Calculated properties

When the Σ9(771)/(-5-57)[1-10] asymmetric tilt GB in fcc Ir is calculated with r²SCAN, the shortest iridium-iridium distance is 2.43 Å.